{"compound": "HfPd2Ag", "space_group": "P4/mmm", "system": "neutral Ag-on-Hf antisite, 32-atom cell", "method": "HSE06", "DOS near EF (about ±0.4 eV) [states/eV per atom]": 0.270}
{"compound": "LuZn12", "space_group": "C2/m", "method": "PBEsol", "DOS near EF (about ±0.4 eV) [states/eV per atom]": 0.218}
{"compound": "Y4SeS2", "space_group": "R-3m", "system": "chlorine-on-sulfur substitution, site fraction 1/8", "method": "BEEF-vdW", "DOS near EF (about ±0.4 eV) [states/eV per atom]": 0.618}
{"compound": "WPd7", "space_group": "I4/mmm", "system": "Cu substituting for Pd (next to 8 Pd and 4 W), 3.57% Cu", "method": "PBEsol", "DOS near EF (about ±0.4 eV) [states/eV per atom]": 0.837}
{"compound": "Ba2Au3", "space_group": "R-3m", "system": "neutral oxygen interstitial, supercell size: 35 atoms", "method": "PBEsol", "DOS near EF (about ±0.4 eV) [states/eV per atom]": 0.459}
{"compound": "Mg6RhAg2", "space_group": "P-3m1", "system": "neutral antisite rhodium on the silver sublattice, supercell size: 36 atoms", "method": "PBEsol", "DOS near EF (about ±0.4 eV) [states/eV per atom]": 0.378}
{"compound": "TaSi3C4", "space_group": "P3m1", "system": "Mo substituting for Si (site 2 of 3), 1 in 12", "method": "r2SCAN", "DOS near EF (about ±0.4 eV) [states/eV per atom]": 0.277}
{"compound": "ScAlGe", "space_group": "P4/nmm", "method": "PBEsol", "DOS near EF (about ±0.4 eV) [states/eV per atom]": 0.496}
{"compound": "Sc5O2", "space_group": "P-1", "system": "neutral oxygen-site vacancy, supercell size: 28 atoms", "method": "PBEsol", "DOS near EF (about ±0.4 eV) [states/eV per atom]": 1.109}
{"compound": "TiPd2", "space_group": "C2/m", "method": "HISS", "DOS near EF (about ±0.4 eV) [states/eV per atom]": 0.362}
{"compound": "Sn2Pb3HgSe6", "space_group": "C2/m", "method": "r2SCAN", "DOS near EF (about ±0.4 eV) [states/eV per atom]": 0.130}
{"compound": "Mn2Au9Ag", "space_group": "P4/mmm", "method": "PBEsol", "remark": "not the ground state", "DOS near EF (about ±0.4 eV) [states/eV per atom]": 0.483, "electron spin polarization in an energy window around EF [%]": -41.87, "highest spin magnetic moment among all atomic sites [Bohr magnetons]": 4.193}
{"compound": "Ti3W3Al2C4", "space_group": "P3m1", "system": "neutral carbon-site vacancy (site 4 of 4), supercell size: 48 atoms", "method": "HSE06", "DOS near EF (about ±0.4 eV) [states/eV per atom]": 0.385}
{"compound": "Ti2RhCuAl8", "space_group": "P4/mmm", "method": "optB86b-vdW", "DOS near EF (about ±0.4 eV) [states/eV per atom]": 0.542}
{"compound": "Ca3Cu7MgZn", "space_group": "R3m", "method": "r2SCAN", "DOS near EF (about ±0.4 eV) [states/eV per atom]": 0.464, "modulus of rigidity (Hill average) [GPa]": 23.29, "Hill-averaged Young's modulus [GPa]": 63.10, "mixing energy relative to Ca3Cu7Zn2 and Ca3Cu7Mg2 in the R-3m structure [meV atom⁻¹]": -2.030, "Poisson's ratio (Voigt–Reuss–Hill average)": 0.355, "longitudinal sound velocity vl (polycrystalline) [km/s]": 4.386}
{"compound": "VCr2Mn", "space_group": "I4/mmm", "system": "cadmium-on-manganese substitution, site fraction 1/8", "method": "r2SCAN+rVV10", "DOS near EF (about ±0.4 eV) [states/eV per atom]": 0.695}
{"compound": "RuPdAs", "space_group": "F-43m", "system": "phosphorus-on-arsenic substitution, site fraction 1/16", "method": "r2SCAN", "DOS near EF (about ±0.4 eV) [states/eV per atom]": 0.477}
{"compound": "corundum-type Ti2O3", "space_group": "R-3c", "system": "Sc substituting for Ti, 1 in 16", "method": "BEEF-vdW", "DOS near EF (about ±0.4 eV) [states/eV per atom]": 0.590}
{"compound": "Nb4GaC2", "space_group": "R-3m", "system": "neutral antisite gallium on the carbon sublattice, supercell size: 28 atoms", "method": "HSE06", "DOS near EF (about ±0.4 eV) [states/eV per atom]": 0.366}
{"compound": "LaZrN2", "space_group": "R-3m", "system": "lead-on-zirconium substitution, site fraction 1/7", "method": "optB86b-vdW", "DOS near EF (about ±0.4 eV) [states/eV per atom]": 0.276}
{"compound": "Sr2AuIn6", "space_group": "P-3", "system": "neutral strontium-site vacancy, supercell size: 27 atoms", "method": "r2SCAN", "DOS near EF (about ±0.4 eV) [states/eV per atom]": 0.460}
{"compound": "V2Mo2Ge3Si5", "space_group": "Amm2", "system": "W substituting for V (next to 3 Ge and 7 Si), 1 in 6", "method": "HSE03", "DOS near EF (about ±0.4 eV) [states/eV per atom]": 0.290}
{"compound": "Hf2ZrTaS8", "space_group": "P2/m", "system": "lanthanum-on-hafnium substitution (site 1 of 2), site fraction 1/4", "method": "HSE06+D3(BJ)", "DOS near EF (about ±0.4 eV) [states/eV per atom]": 0.197}
{"compound": "Nb5S4", "space_group": "I4/m", "system": "Te substituting for S, 1 in 12", "method": "WC", "DOS near EF (about ±0.4 eV) [states/eV per atom]": 0.528}